lanthanum–germanium co-doped tetragonal ZrO2 (P42/nmc), on 6.25% and 3.12% of cation sites respectively, with 1.56% of O sites vacant as compensation, zero external stress, random alloy modelled by one Zr29La2GeO63 SQS | HSE06 (remark: not checked against measurements; the tetragonal cell is distorted, and is tetragonal only on average) | tr(ε∞)/3: 4.65
monoclinic (P21/c) Hf0.25Zr0.75O2 with Ce on 3.12% of the cation sites, stress-free, one quasi-random Zr24Hf7CeO64 cell | HSE06 (remark: not checked against measurements) | tr(ε∞)/3: 4.49
tetragonal HfO2 (P42/nmc), in-plane lattice fixed to the polar phase's (111) plane at 0% biaxial strain, most stable orientation of this phase | r2SCAN (remark: not checked against measurements) | tr(ε∞)/3: 4.74
Sc/Ta co-doped tetragonal HfO2 (P42/nmc) with 6.25% Sc and 6.25% Ta on the cation sites, zero external stress, random alloy modelled by one Hf28Sc2Ta2O64 SQS | r2SCAN+rVV10 (remark: not checked against measurements; the cell is held, and may deform if free) | tr(ε∞)/3: 4.80
tetragonal (P42/nmc) HfO2 with Zr on 75% of the cation sites, stress-free, one quasi-random Zr24Hf8O64 cell | HSE06 (remark: not checked against measurements) | tr(ε∞)/3: 4.67
t-phase (P42/nmc) ZrO2 with Nb dopants on 12.5% and compensating vacancies on 3.12% of the cation sublattice, zero external stress, random alloy modelled by one Zr27Nb4O64 SQS | r2SCAN+rVV10 (remark: not checked against measurements; the tetragonal cell is distorted, and is tetragonal only on average) | tr(ε∞)/3: 5.20
Eu-doped monoclinic Hf0.5Zr0.5O2 (P21/c) with Eu on 18.8% of cation sites and charge-compensating vacancies on 4.69% of O sites, zero external stress, random alloy modelled by one Hf13Zr13Eu6O61 SQS | HSE06 (remark: not checked against measurements) | tr(ε∞)/3: 4.23
Fe-doped monoclinic Hf0.5Zr0.5O2 (P21/c) with Fe on 18.8% of cation sites and charge-compensating vacancies on 4.69% of O sites, zero external stress, random alloy modelled by one Hf13Zr13Fe6O61 SQS | HSE06 (remark: not checked against measurements; an electronic state is unsure) | tr(ε∞)/3: 4.45
polar o-HfO2 with 3.12% of the cations replaced by Si, zero external stress, random alloy modelled by one Hf31SiO64 SQS | r2SCAN (remark: not checked against measurements) | tr(ε∞)/3: 4.66
monoclinic P21/c HfO2 co-doped with Y (6.25%) and Nb (6.25%) on the cation sublattice, zero external stress, random alloy modelled by one Hf28Y2Nb2O64 SQS | r2SCAN (remark: not checked against measurements) | tr(ε∞)/3: 4.63
vacancy-compensated Gd-doped Pca2₁ Hf0.5Zr0.5O2, Gd on 6.25% of cation sites and vacancies on 1.56% of O sites, zero external stress, random alloy modelled by one Hf15Zr15Gd2O63 SQS | r2SCAN+rVV10 (remark: not checked against measurements) | tr(ε∞)/3: 4.84
In-doped tetragonal (P42/nmc) HfO2 with In on 6.25% of cation sites and compensating vacancies on 1.56% of O sites, polar-phase (001) in-plane lattice, ε∥ = -2%, this phase in its lowest-energy epitaxial orientation, single quasirandom Hf30In2O63 supercell | r2SCAN+rVV10 (remark: not checked against measurements; the tetragonal cell is distorted, and is tetragonal only on average) | tr(ε∞)/3: 4.72
Si-substituted HfO2 with the tetragonal P42/nmc structure and an Si cation fraction of 6.25%, polar-phase (001) in-plane lattice, ε∥ = -3%, this phase in its lowest-energy epitaxial orientation, single quasirandom Hf30Si2O64 supercell | PBEsol (remark: not checked against measurements; the tetragonal cell is distorted, and is tetragonal only on average) | tr(ε∞)/3: 4.99
monoclinic HfO2 (space group P21/c) with cerium at a cation fraction of 12.5% filling one adjacent cation plane after another, the planes being normal to the polar phase's a axis, no applied stress or strain, modeled with a Hf28Ce4O64 cell | r2SCAN (remark: not checked against measurements) | tr(ε∞)/3: 4.82
t-phase (P42/nmc) Hf0.5Zr0.5O2 with P dopants on 12.5% and compensating vacancies on 3.12% of the cation sublattice, zero external stress, random alloy modelled by one Zr14Hf13P4O64 SQS | r2SCAN+rVV10 (remark: not checked against measurements; the tetragonal cell is distorted, and is tetragonal only on average) | tr(ε∞)/3: 4.55
Ba-doped tetragonal (P42/nmc) ZrO2 with Ba on 3.12% of cation sites and compensating vacancies on 1.56% of O sites, polar-phase (001) in-plane lattice, ε∥ = -2%, this phase in its lowest-energy epitaxial orientation, single quasirandom Zr31BaO63 supercell | PBEsol (remark: not checked against measurements) | tr(ε∞)/3: 5.53